First-principles data

Compound  Symmetry  Case  Theory  Remark  Result
two-atom system of uncharged N and Co in free space  -  lowest electronic state found, relative to the separate atoms  scalar-relativistic Hartree-Fock  not checked against measurements  energy relative to the separated atoms at R = 0.9 Å 36.03 eV; energy relative to the separated atoms at R = 1 Å 22.80 eV; energy relative to the separated atoms at R = 1.1 Å 14.87 eV; energy relative to the separated atoms at R = 1.2 Å 9.651 eV; energy relative to the separated atoms at R = 1.3 Å 6.750 eV; energy relative to the separated atoms at R = 1.4 Å 4.723 eV
vitreous Zr2Al2O7  -  reaction Zr-O + HF → Zr-F + H-O of one molecule with one Zr-O bond, at one 2.22 Å bond picked for a low product, with the attacked Zr bonded to 7 O, and the leaving O to 3 Zr at angles of 87° and 104° to the bond, before the molecule comes  r2SCAN+rVV10  a learned potential made the glass  atoms-in-molecules (AIM) charge on the Zr undergoing attack 2.69 e; Bader charge q(O) of the leaving atom -1.28 e
gaseous PtOF  -  name: fluorooxoplatinum  ωB97M-V//ωB97X-D3(BJ)  not checked against measurements; a ground state's spin is unsure; spin-contaminated  first vertical ionization energy 11.17 eV
Si–N bond-breaking step in wet etching of silicon nitride by aqueous H3PO4 (Si(NH2)-NH at one corner of a Si4(NH)6 cage cluster, H at the others)  -  3 further explicit waters, etchant at 1 mol/L, direct path with no adduct  ωB97M-V/SMD//B3LYP-D4  this method missed its lab check  Gibbs energy change ΔG for forming the prereaction complex from the separated reactants at 25 °C -8.1 kJ mol⁻¹; Gibbs energy at 25 °C of the activated complex (forming Si···O, breaking Si···N) minus that of the isolated reactants 8.9 kJ mol⁻¹; Gibbs free energy of the product complex relative to the separated reactants at 25 °C -136.9 kJ mol⁻¹
amorphous InGaZnO4  -  O atom (bonded to 1 In, 1 Ga and 2 Zn; 2.79 Å from the defect) at an O vacancy (charge 0; the missing O was bonded to 2 In and 2 Ga; nearest metals In at 1.6 Å, Ga at 2.0 Å, Ga at 2.4 Å, In at 2.6 Å and Zn at 2.9 Å)  HSE06 on r2SCAN geometries  such values missed their lab check; a learned potential made the glass  C_Q(¹⁷O) -2.29 MHz
180° domain wall on the (100) plane of Pca2_1 HfO2  -  with the tetragonal pattern kept and the polar layers shifted by half a cell, strained across the polar axis by 0% along a and -1.5% along b  HSE06 on r2SCAN+rVV10 geometries  not checked against measurements; no true barrier, as the top lies below an end in this method  barrier to translate the whole wall by one step with each O remaining in its original cation tetrahedron -3.7 mJ/m²
amorphous indium zinc oxide with an atomic In:Zn ratio of 1:3  -  In atom (neighbours O at 2.09, 2.13, 2.14, 2.16 and 2.17 Å; nearest metal Zn at 3.05 Å; 5.27 Å from the defect) at an O vacancy (charge +1; the missing O was bonded to 2 In and 2 Zn; nearest metals In at 1.8 Å, Zn at 2.3 Å, In at 2.6 Å, Zn at 3.2 Å and Zn at 3.3 Å)  LAK on r2SCAN geometries  a learned potential made the glass; it may ionize in a larger cell; this form is never the stable one in HSE06  s-channel spin population in the atom's projector augmented-wave sphere 0.002 electrons; p component of the local spin magnetization in the PAW sphere 0.002 electrons; d contribution to the atomic spin moment inside the PAW sphere 0.000 electrons
Mo(110), with half a layer of O in threefold hollows (2×1), after adsorbing 14.3 Cl per nm²  -  removal of one surface atom as MoOCl4(g), 1.12 nm² cell  RPBE//r2SCAN+rVV10  not checked against measurements; a rebuilt layer, which a real surface needn't reach; an upper bound  minimum removal energy over the sites sampled, any ligands coming from the surface 0.85 eV
dissociation of adsorbed AlCl3 into adsorbed AlCl2 and an adsorbed Cl atom on Al-terminated γ-TiAl(110)  -  -  harmonic transition-state theory on RPBE//rev-vdW-DF2  -  200 °C forward rate constant, log10(k/s⁻¹) 10.2; 300 °C forward rate constant, log10(k/s⁻¹) 10.6; 400 °C forward rate constant, log10(k/s⁻¹) 11.0; log₁₀(k_−1/s⁻¹), reverse step, per site with θ = 1 for each reacting adsorbate, T = 300 °C 11.2; log10 of the reactive sticking probability at 300 °C 0.0
*CH3C(CH2)O → *CH3C(CH)O + *H over Cu(111)  -  -  r2SCAN+rVV10//rev-vdW-DF2  not checked against measurements  ΔE_rxn (species adsorbed separately) 0.33 eV
amorphous gallium zinc oxide with an atomic Ga:Zn ratio of 1:5  -  Zn atom (neighbours O at 1.88 and 1.92 Å; nearest metal Zn at 2.70 Å; 1.5 Å from the defect) with the most spin in its sphere at an O vacancy (charge +1; the missing O was bonded to 1 Ga and 2 Zn; nearest metals Zn at 1.5 Å, Zn at 1.8 Å, Ga at 2.9 Å, Zn at 3.0 Å and Zn at 3.5 Å)  LAK on r2SCAN geometries  a learned potential made the glass; it may ionize in a larger cell; this form is never the stable one in HSE06  s-channel spin population in the atom's projector augmented-wave sphere 0.109 electrons; p component of the local spin magnetization in the PAW sphere 0.064 electrons; d contribution to the atomic spin moment inside the PAW sphere -0.002 electrons
gas-phase reaction In(vinyl)Cl2 → InCl2 + vinyl  -  -  PBE0-D3(BJ)  -  In-C bond length to the leaving ligand in the reactant 2.108 angstrom; Wiberg-Mayer bond order to the leaving group (total) 0.86; inverse compliance constant of the breaking bond 222 N/m; sum of Bader atomic charges over the leaving ligand in the reactant -0.29 e; electronic dissociation energy to unrelaxed fragments 307 kJ mol⁻¹
beta-Si3N4  P6_3/m  carbon at an interstitial site, charge -1, spin 1/2, about Cs symmetry, nucleus: Si with 4 N at 1.73 to 1.74 Å, 4.8 Å from the atom with the most spin, mean of 2 alike  PBEsol on HSE06 geometries  -  Voronoi spin population of the atom 0.002 electrons
FeCl2(H2O)4⁺ (aq)  -  octahedral, sextet  B3LYP-D4/C-PCM with no outer waters  -  highest harmonic vibrational frequency 3810 cm^-1
Ta_Pt in free-standing monolayer 1T-PtSe2  -  -  DFT-HSE06  such sites, shapes and spins missed their lab check  nearest-neighbor Ta–Se distance in charge state -1 2.45 angstrom; Bader charge of the Ta atom in charge state -1 1.82 e
second transition state in the aqueous oxidation of the Si-Si bond of SiH-Si across the dimer of a nine-atom cage cut from Si(100) and capped with H (a cluster model of silicon) by H2O2  -  3 further explicit waters, etchant at 1 mol/L, multistep oxidation; at this point: Si-O forms, Si-Si breaks and O-O breaks  B3LYP-D4/C-PCM  -  internuclear distance of the scissile Si–Si bond to the leaving group 2.461 angstrom; modulus of the imaginary frequency ωi 315 cm^-1; Si-O distance (forming bond) 2.606 angstrom; entering group–reaction centre–leaving group angle 44 deg